Simulation summary

## a-InGaZnO (In:Ga:Zn = 1:1:4), O atom (bonded to 1 In and 3 Zn at 1.97 to 2.20 Å), undefected host, quenched structure no. 1
HSE06 on r²SCAN geometries results
remark: such values missed their lab check; a learned potential made the glass
nuclear quadrupole coupling constant C_Q of ¹⁷O: 3.48 MHz

## GaAs (space group F-43m), coherent (111) twin boundary, rotation-type twin, free-carrier density 10×10²⁰ e⁻/cm³
PBEsol on r²SCAN geometries results
remark: not checked against measurements
fault energy per unit area: 16.5 mJ/m²